When P on Se's site in Ba2B4Se13 in P21/c (site 4e at 0.04 0.15 0.84) is calculated with HSE06, the (+/0) charge transition level above the VBM is 0.18 eV, the (+/0) charge transition level below the CBM is 2.07 eV, the (0/-) charge transition level above the VBM is 0.78 eV and the (0/-) charge transition level below the CBM is 1.47 eV.
We ran r2SCAN on ScCo3C (110) in Pm-3m (top layer half a plane of Co, then ScCoC) and found that its magnetization integrated within the sphere around each topmost Co atom is 1.55 μ_B.
When Li on Zn's site in Zn2As2O7 in C2/c (site 8f at 0.18 0.31 0.71) is calculated with r2SCAN with HSE06 band edges (remark: further charges may be stable), the no. of unpaired electrons for defect charge 0 is 1 and the no. of unpaired electrons for defect charge -1 is 0.00.
When Mg_{Ga} in Ag2Ga2TeS3 in C2 is calculated with r2SCAN with HSE06 band edges, the no. of unpaired electrons for defect charge 0 is 1 and the no. of unpaired electrons for defect charge -1 is 0.00.
When Sn on As's site in skutterudite CoAs3 in Im-3 (in the growth that favours it most) is calculated with r2SCAN with HSE06 band edges, the defect formation energy with EF halfway between the VBM and CBM is 0.04 eV.
When Sr_{Ag} in SrAgP in P63/mmc is calculated with r2SCAN with HSE06 band edges, the (+/0) charge transition level above the VBM is 0.89 eV and the (+/0) charge transition level below the CBM is 0.00 eV.
When a random solid solution of Cd0.375Zn0.625GeP2 in I-42d is calculated with r2SCAN, the mean atomic volume is 21 Å^3/atom.
We ran r2SCAN on the (102) surface of MnGaSe3 in Pnma (ending in Se over Se) and found that its electron work function is 5.3 eV.